Computed values

| Compound | System | Functional | Remark | Result |
|---|---|---|---|---|
| clean (111) facet of Pt | reaction MoCl5 → MoCl4* + Cl* at a full inhibitor layer of aniline (bound by aniline → aniline*; 1.8 per nm²), less one molecule per cell,, slab cell with a surface area of 1.67 nm² | optB88-vdW//r²SCAN+rVV10 | not checked against measurements | saddle-point energy relative to the isolated reactants -2.91 eV; surface reaction barrier starting from the adsorbed state 0.12 eV; ΔE‡ shift of the TS level by the inhibitor (inhibited − uninhibited, best site on each) -0.57 eV |
| methylated amorphous SiO2 (a model of SiOCH), with 2.8 Si-CH3 and 1.4 OH per nm² | reaction C-H* + RuO4 → C-(RuO4·H)* at a full inhibitor layer of butylphosphonic acid (bound by BuPO3H2 + OH* → PC4H10O3* + H2O; 0.7 per nm²), 1.45 nm² cell | optB88-vdW//r²SCAN+rVV10 | not checked against measurements; one patch of a glass that a learned potential made; the slab may have a lower form | saddle-point energy relative to the isolated reactants 0.79 eV; surface reaction barrier starting from the adsorbed state 1.27 eV; ΔE‡ shift of the TS level by the inhibitor (inhibited − uninhibited, best site on each) 0.11 eV; energy change of reaction from isolated reactants to adsorbed products -0.81 eV |
| clean (0001) facet of Ru | reaction Hf(NMe2)4 → C8H23HfN4* + H* (by C-H scission; Hf(NMe2)4 = tetrakis(dimethylamido)hafnium) at a full inhibitor layer of ethanethiol (bound by EtSH → C2H5S* + ½ H2; 6.3 per nm²), less one molecule per cell,, slab cell with a surface area of 1.57 nm² | rev-vdW-DF2//r²SCAN+rVV10 | not checked against measurements | saddle-point energy relative to the isolated reactants 1.34 eV; surface reaction barrier starting from the adsorbed state 1.89 eV; ΔE‡ shift of the TS level by the inhibitor (inhibited − uninhibited, best site on each) 4.18 eV |
| clean (111) facet of Cu | reaction SiH3(NiPr2) → SiH2(NiPr2)* + H* (SiH3(NiPr2) = (diisopropylamino)silane) at a full inhibitor layer of butanethiol (bound by BuSH → C4H9S* + ½ H2; 6.1 per nm²), less one molecule per cell,, slab cell with a surface area of 1.48 nm² | r²SCAN+rVV10 | not checked against measurements | saddle-point energy relative to the isolated reactants 1.21 eV; surface reaction barrier starting from the adsorbed state 1.74 eV; energy change of reaction from isolated reactants to adsorbed products 0.75 eV |
| a-Si3N4 with an areal density of 4.3 per nm² for NH2 and 4.3 per nm² for NH | reaction N-H* + Ru(tmm)(CO)3 → N-Ru(CO)3(tmm·H)* (Ru(tmm)(CO)3 = tricarbonyl(trimethylenemethane)ruthenium) at a full inhibitor layer of methanesulfonic acid (bound by MeSO3H + NH2* → CH3SO3* + NH3; 3.4 per nm²), less one molecule per cell,, slab cell with a surface area of 1.16 nm² | rev-vdW-DF2//r²SCAN+rVV10 | not checked against measurements; its edge-sharing tetrahedra may be unusually reactive; one patch of a glass that a learned potential made; the slab has a lower form | saddle-point energy relative to the isolated reactants 1.41 eV; surface reaction barrier starting from the adsorbed state 2.00 eV; ΔE‡ shift of the TS level by the inhibitor (inhibited − uninhibited, best site on each) 1.03 eV; energy change of reaction from isolated reactants to adsorbed products 0.93 eV |
| hydroxylated monoclinic ZrO2(-111), with 4.5 bridging OH per nm² | reaction O-H* + MoCl5 → O-MoCl4* + HCl at a full inhibitor layer of trimethoxy(propyl)silane (bound by Si(nPr)(OMe)3 + H* → SiC5H13O2* + CH4O; 2.3 per nm²), 1.33 nm² cell | optB88-vdW//r²SCAN+rVV10 | not checked against measurements; a higher saddle may lie on the way; from a constrained structure, not a true saddle | saddle-point energy relative to the isolated reactants 2.29 eV; surface reaction barrier starting from the adsorbed state 2.85 eV; ΔE‡ shift of the TS level by the inhibitor (inhibited − uninhibited, best site on each) 4.17 eV |
| bare Mo(110) | reaction [C5H4N]* + Ru(EtCp)2 → EtCp* + [C5H4N]Ru(EtCp)* (Ru(EtCp)2 = bis(ethylcyclopentadienyl)ruthenium) at a full inhibitor layer of pyridine (bound by pyridine → C5H4N* + ½ H2; 4.6 per nm²), 1.54 nm² cell | r²SCAN+rVV10 | not checked against measurements; from a constrained structure, not a true saddle | saddle-point energy relative to the isolated reactants 5.54 eV; surface reaction barrier starting from the adsorbed state 6.32 eV |
| phosphosilicate glass with one P to eight Si (modelled as Si32P4O74) | reaction P-O + HF → P-F + H-O of one molecule with one P-O bond, at one 1.58 Å bond picked for a low transition state, with the attacked P bonded to 4 O, and the leaving O to 1 P and 1 Si at an angle of 137° to the bond | PBE0-D3(BJ) on r²SCAN+rVV10 geometries | barely checked against measurements; the glass is a bond-switching model; other bonds change too; probably about 0.2 eV too low, to judge by coupled cluster on molecules; the highest of 2 saddles; the H passes by way of another atom; a higher saddle may lie on the way | relative TS energy ΔETS (w.r.t. the gas-phase reactant and guest-free glass) 0.73 eV; activation energy Ea from the lowest-energy pre-reaction state at the bond 1.42 eV |
| amorphous TiO2 with 4.1 OH per nm² | reaction O-H* + Mo(PhEt)2 → O-Mo(PhEt)(PhEt·H)* (Mo(PhEt)2 = bis(ethylbenzene)molybdenum), 1.46 nm² cell | rev-vdW-DF2//r²SCAN+rVV10 | r2SCAN+rVV10 missed its lab check on barriers; a lower path may exist; a spin crossing wasn't calculated; a structure isn't fully relaxed; its electronic state is in doubt; one patch of a glass that a learned potential made; the path was followed in a higher electronic state | saddle-point energy relative to the isolated reactants -0.05 eV |
| amorphous fluorinated silicon oxide (SiOF) with 7 at.% fluorine (simulation cell Si36F8O68) | reaction Si-F + H2O → Si-OH + HF of one molecule with one Si-F bond, one 1.58 Å bond taken as typical, bond lengths at the attacked Si: 1.58 Å to F and 1.60, 1.60, 1.63 Å to O, outgoing F attached to 1 Si | PBE0-D3(BJ) on r²SCAN+rVV10 geometries | barely checked against measurements; the glass is a bond-switching model; probably about 0.2 eV too low, to judge by coupled cluster on molecules | relative TS energy ΔETS (w.r.t. the gas-phase reactant and guest-free glass) 1.04 eV; activation energy Ea from the lowest-energy pre-reaction state at the bond 1.46 eV |
| amorphous porous organosilicate (SiCOH) with a 2:3 molar ratio of methyl groups to silicon (Si27C18O45H54 structural model) | reaction Si-O + HBr → Si-Br + H-O of one molecule with one Si-O bond, r(Si–O) = 1.63 Å, θ(Si–O–Si) = 151°, one bond selected for low E_product, attacked Si CN = 3 (O) + 1 (C), leaving O CN = 2 (Si) | r²SCAN on r²SCAN+rVV10 geometries | barely checked against measurements; the glass is a bond-switching model; probably about 0.2 eV too low, to judge by coupled cluster on molecules | relative TS energy ΔETS (w.r.t. the gas-phase reactant and guest-free glass) 1.09 eV; activation energy Ea from the lowest-energy pre-reaction state at the bond 1.25 eV |
| amorphous Al2O3 with 7.2×10¹⁴ OH/cm² | reaction [C2H3O2]* + MoO2Br2 → Br* + [C2H3O2]MoO2Br* at a full inhibitor layer of acetic acid (bound by AcOH + OH* → C2H3O2* + H2O; 5.4 per nm²), slab cell with a surface area of 1.11 nm² | ωB97M-V//r²SCAN+rVV10 | not checked against measurements; from a constrained structure, not a true saddle; one patch of a glass that a learned potential made; the reference layer relaxed to a lower form; the slab has a lower form | saddle-point energy relative to the isolated reactants 0.40 eV; surface reaction barrier starting from the adsorbed state 1.44 eV |
| bare W(110) | reaction [CH3S]* + MoCl5 → Cl* + [CH3S]MoCl4* at a full inhibitor layer of methanethiol (bound by MeSH → CH3S* + ½ H2; 8.1 per nm²), 1.48 nm² cell | r²SCAN+rVV10 | not checked against measurements; a lower path may exist; from a constrained structure, not a true saddle | saddle-point energy relative to the isolated reactants -0.09 eV |
| Si0.5Ge0.5(100)-(2×1), with one Cl on each dimer atom | etch step (*Si)2GeCl2 + Cl(g) → (*Si)GeCl3 + *Si• (Cl• breaking the Ge-Si back bond, from the Ge side; once the site has reacted with 1 Cl2), at a site where one Ge atom starts bonded to Cl at 2.14, Cl at 2.24, Si at 2.37, Si at 2.46 Å, 1.22 nm² cell | rev-vdW-DF2//r²SCAN+rVV10 | r2SCAN+rVV10 missed its lab check on barriers; includes the strain of a crowded layer; its electronic state is in doubt; one random arrangement of the alloy; semilocal DFT tends to lower or remove radicals' barriers; the etchant has already bound at the start; the path was followed in a higher electronic state; the saddle may be that of another motion; without the halogen atom's spin-orbit coupling | ΔETS (relative to the separated reactants) -1.45 eV |
| Ga2O3 glass | reaction Ga-O + H2O → Ga-OH + H-O of one molecule with one Ga-O bond, for one 1.79 Å Ga–O bond selected for low product energy, attacked Ga coordinated by 4 O, leaving O by 2 Ga, Ga–O–Ga angle 103° | rev-vdW-DF2 on r²SCAN+rVV10 geometries | barely checked against measurements; a learned potential made the glass; other bonds change too; probably about 0.2 eV too low, to judge by coupled cluster on molecules; the search is unsure in glasses with a metal; the attacked bond doesn't fully break | relative TS energy ΔETS (w.r.t. the gas-phase reactant and guest-free glass) -0.19 eV |
| adsorbate-free Si0.75Ge0.25(001)-(2×1) with its in-plane lattice constrained to that of Si (−1.0%) | reaction PH3(g) → PH2* + H* (dissociative adsorption) at the two atoms of one dimer (bare Ge and bare Ge), lateral cell area of 2.36 nm² | rev-vdW-DF2//r²SCAN+rVV10 | r2SCAN+rVV10 missed its lab check on barriers; one random arrangement of the alloy | energy of the transition state above the separated reactants 0.03 eV; reverse reaction barrier 1.31 eV |